Calculated properties

solution-phase equilibrium [Ru(C6H4O2)2(H2O)2]⁻ ⇄ [Ru(C6H4O2)2(OH)(H2O)]²⁻ + H⁺ (solvent: water), ligand, in any protonation state: catecholate | r2SCAN-D4/SMD//B3LYP-D4 with 12 explicit outer waters (remark: the same calculation in ωB97M-V/SMD missed its lab check; the method's mean absolute error on like measurements is 2.6 log units) | negative base-10 logarithm of the acid dissociation constant at 25 °C 6.5